First-principles data

## C₇Cl₅N (Pc)
rVV10 results
min. optical phonon freq. at Γ (imag. as negative): 18.00 cm-1

## Mg₂LaZnAs₃ (P6₃/mmc)
DFT-r2SCAN results
effective mass of electrons: 0.45 m_0

## C₂₉H₂₃OP (Cc), pressurized to 2 GPa
HSE06+D3(BJ) results
calculated minimum vertical band gap: 4.388 eV

## Mg₂MnCl₆ (C2/m), spin polarisation off
rMS-RPBEl results
calculated band-gap energy: 0.00 eV